Mn2SnS6 (C2/m), sheet, 1 layer by PBEsol+SOC -> magnetic moment 0.7 μ_B/atom
orthorhombic Er1 Ga1 Pd1 (Pnma, orthorhombic) by WC -> magnetic moment 0.8 μ_B/atom
hexagonal Ni5 Pd1 (P-6m2, hexagonal), (11-20) surface plane, d_slab = 5.1 Å by N12 -> magnetic moment 0.6 μ_B/atom
cubic Co1 Hf1 In1 Ni1 (F-43m, cubic) by BEEF-vdW -> magnetic moment 0.2 μ_B/atom
tetragonal Ir4 Mn1 (I4/m, tetragonal), (110) surface plane, d_slab = 4.2 Å by HISS (remark: not the ground state) -> magnetic moment 1.5 μ_B/atom
orthorhombic Cu2 Ge1 Mn1 S4 (Fmm2, orthorhombic) by PBEsol -> magnetic moment 0.6 μ_B/atom
orthorhombic Br3 Cs2 F2 I1 Ru1 (Fmm2, orthorhombic) by PBEsol -> magnetic moment 0.2 μ_B/atom
rhombohedral Br1 Eu2 P1 (R-3m, rhombohedral) by TM -> magnetic moment 3.5 μ_B/atom
D019 Co3Pt (P6_3/mmc, hexagonal), (0001) surface plane, d_slab = 4.1 Å by HSEsol -> magnetic moment 1.7 μ_B/atom
VIn2Ga2 (Fmmm) by PBEsol -> magnetic moment 0.1 μ_B/atom
monoclinic Cr1 F8 Sc2 (C2/m, monoclinic), (110) surface plane, d_slab = 10.2 Å by PBEsol+U -> magnetic moment 0.4 μ_B/atom
awaruite (Ni3Fe) by TM -> magnetic moment 1.2 μ_B/atom; vs expt.: saturation moment per atom = 1.2 μB (Cu3Au type, ordered, approximate)
orthorhombic Fe1 Ge1 O1 S1 (P2_12_12_1, orthorhombic), (010) surface plane, d_slab = 7.2 Å by rev-vdW-DF2+U -> magnetic moment 0.9 μ_B/atom
L12 VPd3, (111) surface plane, d_slab = 8.9 Å by HSE06 -> magnetic moment 0.6 μ_B/atom
monoclinic Co4 Ni2 Pd1 Pt1 (Pm, monoclinic) by TM -> magnetic moment 1.1 μ_B/atom
tetragonal Pd2 Ti3 (P4/mmm, tetragonal), (101) surface plane, d_slab = 8.4 Å by r2SCAN -> magnetic moment 0.5 μ_B/atom
rhombohedral Ag1 Co1 Cu2 (R3m, rhombohedral), (11-20) surface plane, d_slab = 6.5 Å by HSE06 -> magnetic moment 0.5 μ_B/atom
tetragonal Ir2 Tl1 U2 (P4/mbm, tetragonal) by HSE06 -> magnetic moment 0.8 μ_B/atom
iron arsenide, (001) slab, slab thickness of about 9 Å by r2SCAN (remark: not the ground state) -> magnetic moment 0.9 μ_B/atom
orthorhombic Fe5 Ir1 (Cmmm, orthorhombic) by PBEsol -> magnetic moment 2.1 μ_B/atom
Co2PdNi4 (R3m), (11-20) surface, 6.3 Å film by PBEsol -> magnetic moment 1.0 μ_B/atom
monoclinic Bi1 Cu1 Mn1 Se3 (P2_1/m, monoclinic), (010) surface plane, d_slab = 7.9 Å by r2SCAN+rVV10 (remark: not the ground state) -> magnetic moment 0.8 μ_B/atom
cubic Br6 Cs2 Na1 Ti1 (Fm-3m, cubic) by r2SCAN -> magnetic moment 0.1 μ_B/atom
tetragonal Mn1 Mo1 Ta2 (P4/mmm, tetragonal), (110) surface plane, d_slab = 4.4 Å by HSEsol -> magnetic moment 0.7 μ_B/atom